{"formula": "Si(100)-(2×1) with one OH and one H on each dimer, all OH on the same side of the dimer row", "case": "etch step (*Si)2(*SiH)Si(OH) + HF(g) → (*Si)2(*SiH)SiF + H2O(g) (HF replacing OH), 1.18 nm² cell", "xc": "transition-state theory on RPBE//r²SCAN+rVV10", "remark": "r2SCAN+rVV10 missed its lab check on barriers", "log10 of the rate of crossing the barrier in s⁻¹ (from the gas at 1 Torr, per free site, 25 °C)": -8.2, "log10 of the rate of crossing the barrier in s⁻¹ (from the gas at 1 Torr, per free site, 250 °C)": -3.9, "log10 of the rate of crossing the barrier in s⁻¹ (from the gas at 1 Torr, per free site, 600 °C)": -1.5, "log10 of the rate constant of crossing the barrier in s⁻¹ (from the adsorbed state, 25 °C)": -4.7, "log10 of the rate constant of crossing the barrier in s⁻¹ (from the adsorbed state, 250 °C)": 2.5, "log10 of the rate constant of crossing the barrier in s⁻¹ (from the adsorbed state, 600 °C)": 6.2}
{"formula": "α-cristobalite SiO2(101) with 4.9 single Si-OH groups per nm²", "case": "etch step (*NH)3SiF + CH3F(g) → (*NH)2SiF2 + *NH(CH3) (CH3F breaking the Si-N back bond; NH in place of three of the site's O neighbours), 1.63 nm² cell", "xc": "transition-state theory on ωB97M-V//r²SCAN+rVV10", "remark": "r2SCAN+rVV10 missed its lab check on barriers", "log10 of the rate of crossing the barrier in s⁻¹ (from the gas at 1 Torr, per free site, 25 °C)": -40.6, "log10 of the rate of crossing the barrier in s⁻¹ (from the gas at 1 Torr, per free site, 250 °C)": -22.5, "log10 of the rate of crossing the barrier in s⁻¹ (from the gas at 1 Torr, per free site, 600 °C)": -12.7, "log10 of the rate constant of crossing the barrier in s⁻¹ (from the adsorbed state, 25 °C)": -36.3, "log10 of the rate constant of crossing the barrier in s⁻¹ (from the adsorbed state, 250 °C)": -16.0, "log10 of the rate constant of crossing the barrier in s⁻¹ (from the adsorbed state, 600 °C)": -5.2}
{"formula": "β-ZrF4(100) surface", "case": "ligand transfer F* + HCl → Cl* + HF, which hands Cl to a top Zr atom (originally bonded to 6 F), 1.54 nm² cell", "xc": "transition-state theory on HSE06-D3(BJ)//r²SCAN+rVV10", "remark": "r2SCAN+rVV10 missed its lab check on barriers; a barrierless path may exist; the products lie above the transition state", "log10 of the rate of crossing the barrier in s⁻¹ (from the gas at 1 Torr, per free site, 150 °C)": 1.7, "log10 of the rate of crossing the barrier in s⁻¹ (from the gas at 1 Torr, per free site, 250 °C)": 1.8, "log10 of the rate of crossing the barrier in s⁻¹ (from the gas at 1 Torr, per free site, 350 °C)": 1.9, "log10 of the rate constant of crossing the barrier in s⁻¹ (from the adsorbed state, 150 °C)": 6.2, "log10 of the rate constant of crossing the barrier in s⁻¹ (from the adsorbed state, 250 °C)": 7.4, "log10 of the rate constant of crossing the barrier in s⁻¹ (from the adsorbed state, 350 °C)": 8.3}
{"formula": "Si0.5Ge0.5(001) 2×1 surface with spectator H adatoms away from the reaction site, its in-plane lattice fixed to that of Si (−2.0% strain)", "case": "reaction Si2H6(g) → SiH3* + SiH3* (dissociative adsorption) at the two atoms of one dimer (bare Ge and bare Ge), 2.36 nm² cell", "xc": "transition-state theory on rev-vdW-DF2//r²SCAN+rVV10", "remark": "r2SCAN+rVV10 missed its lab check on barriers; one random arrangement of the alloy", "log10 of the rate of crossing the barrier in s⁻¹ (from the gas at 1 Torr, per free site, 400 °C)": 0.2, "log10 of the rate of crossing the barrier in s⁻¹ (from the gas at 1 Torr, per free site, 600 °C)": 0.6, "log10 of the rate of crossing the barrier in s⁻¹ (from the gas at 1 Torr, per free site, 800 °C)": 0.8, "log10 of the rate of crossing the barrier in s⁻¹ (from the gas at 1 Torr, per free site, 1000 °C)": 1.0, "log10 of the rate constant of crossing the barrier in s⁻¹ (from the adsorbed state, 400 °C)": 8.0, "log10 of the rate constant of crossing the barrier in s⁻¹ (from the adsorbed state, 600 °C)": 8.8}
{"formula": "β-Si3N4(0001) with 6.0 surface NH2 and 6.0 surface NH species per square nanometre", "case": "reaction N-H* + SiH3(NSi2H6) → N-SiH2(NSi2H6)* + H2 (first ligand exchange), 1.50 nm² cell", "xc": "transition-state theory on RPBE//r²SCAN+rVV10", "remark": "r2SCAN+rVV10 missed its lab check on barriers", "log10 of the rate of crossing the barrier in s⁻¹ (from the gas at 1 Torr, per free site, 100 °C)": -24.5, "log10 of the rate of crossing the barrier in s⁻¹ (from the gas at 1 Torr, per free site, 200 °C)": -19.6, "log10 of the rate of crossing the barrier in s⁻¹ (from the gas at 1 Torr, per free site, 300 °C)": -16.4, "log10 of the rate of crossing the barrier in s⁻¹ (from the gas at 1 Torr, per free site, 400 °C)": -14.1}
{"formula": "(2×1) Ge(100) with one hydrogen atom chemisorbed on each atom of the surface dimers", "case": "etch step (*Ge)2(*GeH)GeH + HCl(g) → (*Ge)2GeHCl + *GeH2 (HCl breaking the Ge-Ge dimer bond), 1.28 nm² cell", "xc": "transition-state theory on r²SCAN+rVV10", "remark": "this method missed its lab check on barriers; a lower path may exist", "log10 of the rate of crossing the barrier in s⁻¹ (from the gas at 1 Torr, per free site, 25 °C)": -16.5, "log10 of the rate of crossing the barrier in s⁻¹ (from the gas at 1 Torr, per free site, 250 °C)": -8.0, "log10 of the rate of crossing the barrier in s⁻¹ (from the gas at 1 Torr, per free site, 600 °C)": -3.3, "log10 of the rate constant of crossing the barrier in s⁻¹ (from the adsorbed state, 25 °C)": -10.1, "log10 of the rate constant of crossing the barrier in s⁻¹ (from the adsorbed state, 250 °C)": -0.8}